{"formula": "MgTiIrPt", "sg": "I-4m2, no. 119", "xc": "DFT-r2SCAN", "abs(C_Q) for Ti [MHz]": 3.53, "highest Ti NQR frequency [MHz]": 0.757}
{"formula": "Nd3MnGaS7", "sg": "P63", "xc": "DFT-r2SCAN", "abs(C_Q) for Ga [MHz]": 2.87, "highest Ga NQR frequency [MHz]": 1.44}
{"formula": "CsCrF6", "sg": "R-3m", "xc": "r2SCAN+U", "abs(C_Q) for Cr [MHz]": 45.5, "highest Cr NQR frequency [MHz]": 22.7, "V_zz(F) [×10²¹ V/m²]": 9.73, "F quadrupolar asymmetry parameter η_Q": 0.47}
{"formula": "CsKCuSb", "sg": "Cmcm, no. 63", "xc": "r2SCAN+rVV10", "abs(C_Q) for K [MHz]": 0.749, "highest K NQR frequency [MHz]": 0.403, "V_zz(Cu) [×10²¹ V/m²]": -9.01, "Cu quadrupolar asymmetry parameter η_Q": 0.08, "abs(C_Q) for Cu [MHz]": 47.9, "highest Cu NQR frequency [MHz]": 24.0}
{"formula": "NiAs-type MnSb", "xc": "DFT-r2SCAN", "abs(C_Q) for Sb [MHz]": 50.5, "highest Sb NQR frequency [MHz]": 15.2}
{"formula": "Mo2Al", "sg": "P-3m1, no. 164", "xc": "DFT-r2SCAN", "abs(C_Q) for Al [MHz]": 4.87, "highest Al NQR frequency [MHz]": 1.46}
{"formula": "stillwellite-type SrBAsO5", "xc": "DFT-r2SCAN", "abs(C_Q) for B [MHz]": 0.791, "highest B NQR frequency [MHz]": 0.456, "V_zz(As) [×10²¹ V/m²]": 12.2, "As quadrupolar asymmetry parameter η_Q": 0.95, "abs(C_Q) for As [MHz]": 91.4, "highest As NQR frequency [MHz]": 52.1}
{"formula": "NaSrYCl6", "sg": "P-31c", "xc": "r2SCAN+rVV10", "abs(C_Q) for Cl [MHz]": 8.53, "highest Cl NQR frequency [MHz]": 4.59}
{"formula": "SrNpAs2", "sg": "R-3m, no. 166", "xc": "r2SCAN+rVV10", "abs(C_Q) for As [MHz]": 14.6, "highest As NQR frequency [MHz]": 7.30}
{"formula": "Tl2RaO2", "sg": "R-3m, no. 166", "xc": "r2SCAN+rVV10", "abs(C_Q) for O [MHz]": 0.679, "highest O NQR frequency [MHz]": 0.204}
{"formula": "Mn6Ga2N", "sg": "P4/mmm, no. 123", "xc": "DFT-r2SCAN", "abs(C_Q) for N [MHz]": 0.172, "highest N NQR frequency [MHz]": 0.129}
{"formula": "RhPoCl", "sg": "C2/m, no. 12", "xc": "r2SCAN+rVV10", "abs(C_Q) for Cl [MHz]": 6.60, "highest Cl NQR frequency [MHz]": 3.59}
{"formula": "LiCrSi2O6 pyroxene", "sg": "P2_1/c, no. 14", "xc": "r2SCAN+U", "abs(C_Q) for Cr [MHz]": 3.77, "highest Cr NQR frequency [MHz]": 1.90}
{"formula": "BiMnGeO5", "sg": "C2/c, no. 15", "xc": "r2SCAN+U", "abs(C_Q) for Mn [MHz]": 11.8, "highest Mn NQR frequency [MHz]": 3.32, "V_zz(Ge) [×10²¹ V/m²]": 2.22, "Ge quadrupolar asymmetry parameter η_Q": 0.66, "abs(C_Q) for Ge [MHz]": 10.5, "highest Ge NQR frequency [MHz]": 1.69}
{"formula": "Sr10InRu4O20", "sg": "I4/m, no. 87", "xc": "DFT-r2SCAN", "abs(C_Q) for Ru [MHz]": 38.7, "highest Ru NQR frequency [MHz]": 11.3}
{"formula": "Na3Li2IO6", "sg": "C2/m, no. 12", "xc": "DFT-r2SCAN", "abs(C_Q) for I [MHz]": 48.3, "highest I NQR frequency [MHz]": 14.5}
{"formula": "KMnSbSe3", "sg": "P21/m", "xc": "r2SCAN+rVV10", "abs(C_Q) for Mn [MHz]": 5.78, "highest Mn NQR frequency [MHz]": 1.62, "V_zz(Sb) [×10²¹ V/m²]": -13.7, "Sb quadrupolar asymmetry parameter η_Q": 0.08, "abs(C_Q) for Sb [MHz]": 180, "highest Sb NQR frequency [MHz]": 54.0}
{"formula": "ErMo2Al4", "sg": "I4/mmm", "xc": "DFT-r2SCAN", "abs(C_Q) for Al [MHz]": 10.6, "highest Al NQR frequency [MHz]": 3.15}
{"formula": "CaHfSb", "sg": "P4/nmm, no. 129", "xc": "r2SCAN+rVV10", "abs(C_Q) for Hf [MHz]": 933, "highest Hf NQR frequency [MHz]": 200, "V_zz(Sb) [×10²¹ V/m²]": 2.16, "Sb quadrupolar asymmetry parameter η_Q": 0.00, "abs(C_Q) for Sb [MHz]": 28.4, "highest Sb NQR frequency [MHz]": 8.51}
{"formula": "NiScGaO4", "sg": "Imma, no. 74", "xc": "r2SCAN+U", "abs(C_Q) for Sc [MHz]": 5.65, "highest Sc NQR frequency [MHz]": 1.11, "V_zz(Ga) [×10²¹ V/m²]": -1.71, "Ga quadrupolar asymmetry parameter η_Q": 0.04, "abs(C_Q) for Ga [MHz]": 7.06, "highest Ga NQR frequency [MHz]": 3.53}
{"formula": "MnVF4", "sg": "Cmmm, no. 65", "xc": "r2SCAN+U", "abs(C_Q) for V [MHz]": 2.04, "highest V NQR frequency [MHz]": 0.421}
{"formula": "LaZn4Ge3", "sg": "P4/mmm, no. 123", "xc": "DFT-r2SCAN", "abs(C_Q) for Zn [MHz]": 7.65, "highest Zn NQR frequency [MHz]": 2.29}
{"formula": "Sr2Mg4AlSn3", "sg": "P-4m2, no. 115", "xc": "DFT-r2SCAN", "abs(C_Q) for Al [MHz]": 12.6, "highest Al NQR frequency [MHz]": 3.77}
{"formula": "Zr3NiAl3Ge2", "sg": "P-62m", "xc": "DFT-r2SCAN", "abs(C_Q) for Ni [MHz]": 12.0, "highest Ni NQR frequency [MHz]": 6.01, "V_zz(Al) [×10²¹ V/m²]": -1.64, "Al quadrupolar asymmetry parameter η_Q": 0.70, "abs(C_Q) for Al [MHz]": 5.80, "highest Al NQR frequency [MHz]": 1.61}